Calculated properties

1. α-Al2O3(0001), hydroxylated, 15.3 bridging OH groups/nm², reaction O-H* + MoCl5 → O-MoCl4* + HCl (first ligand exchange), 1.37 nm² surface cell: r2SCAN+rVV10 zero-point correction to the activation barrier (from an intermediate) -0.09 eV, difference in zero-point energy between the transition state and the separated reactants -0.11 eV, zero-point vibrational energy (ZPVE) correction to the adsorption energy of the reactant before it reacts -0.04 eV, zero-point vibrational contribution to the energy of reaction, from isolated reactants to isolated products -0.14 eV
2. otherwise H-terminated 4H-SiC(0001), reaction SiH3* + H* → SiH2* + H2(g) (elimination from an adsorbed fragment; the group's H leaves with the other site's H, and its Si atom bonds to that site) at two neighbouring top atoms (Si-SiH3 and Si-H), 0.98 nm² supercell: r2SCAN+rVV10 zero-point correction to the activation barrier -0.11 eV, zero-point correction to the reaction energy (to the separated products) -0.17 eV
3. α-quartz SiO2(0001) with a silanol number of 9.7 OH/nm² (all geminal), etch step (*O)2SiF2 + MeOH(g) → (*O)SiF2(OCH3) + *OH (MeOH breaking the Si-O back bond), 1.44 nm² surface cell: r2SCAN+rVV10 ZPE correction to the activation energy from the adsorbed state -0.10 eV, zero-point correction to the barrier measured from the separated reactants -0.04 eV, zero-point vibrational energy (ZPVE) correction to the pre-reaction adsorption energy 0.06 eV, zero-point term in the energy of reaction, referenced to the separated reactants 0.05 eV
4. unpassivated, adsorbate-free Si(001) surface, 2×1, reaction NH3(g) → NH2* + H* (dissociative adsorption) at the two atoms of one dimer (bare Ge and bare Ge), 2.36 nm² surface cell: r2SCAN+rVV10 (remark: the adsorbed state is at another site) zero-point energy correction to the activation energy from the adsorbed state -0.21 eV, zero-point vibrational energy (ZPVE) correction to the adsorption energy of the reactant before it reacts 0.14 eV